Q: What does ωB97M-V//ωB97X-D3(BJ) give for the reaction BF(NH$_{2}$)(g) → BF(g) + NH$_{2}$(g) (remark: not checked against measurements)?
A: The 0 K bond dissociation energy is 3.27 eV.

Task: estimate the PBE0-D3(BJ)//ωB97X-D3(BJ) result for the gas-phase dissociation Sn(OH)(OiPr) → Sn(OiPr) + OH (remark: not checked against measurements).
Answer: 0 K bond dissociation energy 3.97 eV

Q: What does B2GP-PLYP-D3(BJ)//ωB97X-D3(BJ) give for H atom loss from gaseous CHF$_{2}$O to form COF$_{2}$ (parent molecule: difluoromethoxy radical) (remark: not checked against measurements)?
A: The 0 K bond dissociation energy is 0.11 eV.

Q: What does PBE0-D3(BJ)//ωB97X-D3(BJ) give for the gas-phase dissociation AlCl2(dmp) → AlCl2 + dmp (dmp: 3-dimethylaminopropyl) (remark: not checked against measurements)?
A: The 0 K bond dissociation energy is 4.59 eV.

Task: estimate the PBE0-D3(BJ)//ωB97X-D3(BJ) result for the gas-phase dissociation Cu(acac)(PF3) → Cu(PF3) + acac (acac: acetylacetonato) (remark: not checked against measurements).
Answer: 0 K bond dissociation energy 4.38 eV

Task: estimate the PBE0-D3(BJ)//ωB97X-D3(BJ) result for the gas-phase dissociation (SiH2O)3 → H5O3Si3 (SMILES O1[SiH]O[SiH2]O[SiH2]1) + H (parent molecule: cyclotrisiloxane) (remark: not checked against measurements).
Answer: 0 K bond dissociation energy 3.81 eV

Q: What does B2GP-PLYP-D3(BJ)//ωB97X-D3(BJ) give for the gas-phase dissociation GeCl(NMe2) → GeCl + NMe2 (remark: not checked against measurements)?
A: The 0 K bond dissociation energy is 3.41 eV.

Q: What does r2SCAN-D4//ωB97X-D3(BJ) give for Cl atom loss from gaseous SnCl$_{3}$(NSi$_{2}$H$_{6}$) to form SnCl$_{2}$(NSi$_{2}$H$_{6}$) (remark: not checked against measurements)?
A: The 0 K bond dissociation energy is 3.53 eV.

Task: estimate the B2GP-PLYP-D3(BJ)//ωB97X-D3(BJ) result for Cl atom loss from gaseous RuClBr$_{2}$ to form RuBr$_{2}$ (remark: not checked against measurements).
Answer: 0 K bond dissociation energy 2.57 eV

Task: estimate the CCSD(T)//ωB97X-D3(BJ) result for the gas-phase dissociation InCl2(OEt) → InCl2 + OEt (remark: not checked against measurements; a structure keeps a stray imaginary mode).
Answer: 0 K bond dissociation energy 3.03 eV

Q: What does B2GP-PLYP-D3(BJ)//ωB97X-D3(BJ) give for the gas-phase dissociation SnCl2(py) → SnCl(py) + Cl (py: pyridine) (remark: not checked against measurements)?
A: The 0 K bond dissociation energy is 4.08 eV.

Task: estimate the PBE0-D3(BJ)//ωB97X-D3(BJ) result for H atom loss from gaseous CF$_{3}$CH$_{2}$I to form CF$_{3}$CHI (parent molecule: 1,1,1-trifluoro-2-iodoethane) (remark: not checked against measurements).
Answer: 0 K bond dissociation energy 4.09 eV

Q: What does CCSD(T)//ωB97X-D3(BJ) give for S atom loss from gaseous SiS$_{2}$ to form SiS (remark: not checked against measurements)?
A: The 0 K bond dissociation energy is 3.34 eV.

Task: estimate the ωB97M-V//ωB97X-D3(BJ) result for the gas-phase dissociation SiCl2(NHMe2) → SiCl2 + HNMe2 (remark: not checked against measurements).
Answer: 0 K bond dissociation energy 1.17 eV

Q: What does PBE0-D3(BJ)//ωB97X-D3(BJ) give for the gas-phase dissociation MgH(iPr) → MgH + iPr (remark: not checked against measurements)?
A: The 0 K bond dissociation energy is 1.96 eV.

Q: What does r2SCAN-D4//ωB97X-D3(BJ) give for the gas-phase dissociation Hdmpd → (CH3)2CCHCCH2 + CH3 (parent molecule: 2,4-dimethyl-1,3-pentadiene) (remark: not checked against measurements)?
A: The 0 K bond dissociation energy is 3.20 eV.

Q: What does CCSD(T)//ωB97X-D3(BJ) give for the gas-phase dissociation SnEtCl → SnCl + C2H5 (remark: not checked against measurements)?
A: The 0 K bond dissociation energy is 2.20 eV.

Q: What does B2GP-PLYP-D3(BJ)//ωB97X-D3(BJ) give for the gas-phase dissociation 1,3-C4F6 → CF2CFCFCF + F (parent molecule: hexafluoro-1,3-butadiene) (remark: not checked against measurements)?
A: The 0 K bond dissociation energy is 5.43 eV.

Task: estimate the PBE0-D3(BJ)//ωB97X-D3(BJ) result for the gas-phase dissociation AlCl(NH2) → AlCl + NH2 (remark: not checked against measurements).
Answer: 0 K bond dissociation energy 2.52 eV

Task: estimate the CCSD(T)//ωB97X-D3(BJ) result for the reaction InCl(NH$_{2}$)$_{2}$(g) → InCl(NH$_{2}$)(g) + NH$_{2}$(g) (remark: not checked against measurements).
Answer: 0 K bond dissociation energy 3.04 eV

Q: What does r2SCAN-D4//ωB97X-D3(BJ) give for the reaction Ni(CO)$_{4}$(g) → Ni(CO)$_{3}$(g) + CO(g) (remark: not checked against measurements)?
A: The 0 K bond dissociation energy is 1.39 eV.

Task: estimate the PBE0-D3(BJ)//ωB97X-D3(BJ) result for the gas-phase dissociation ScCl2(NHMe) → ScCl(NHMe) + Cl (remark: not checked against measurements).
Answer: 0 K bond dissociation energy 5.33 eV

Task: estimate the PBE0-D3(BJ)//ωB97X-D3(BJ) result for Cl atom loss from gaseous RhCl(OH) to form Rh(OH) (remark: not checked against measurements).
Answer: 0 K bond dissociation energy 3.58 eV

Q: What does PBE0-D3(BJ)//ωB97X-D3(BJ) give for the gas-phase dissociation GaH2Ph → GaH2 + Ph (remark: not checked against measurements)?
A: The 0 K bond dissociation energy is 3.59 eV.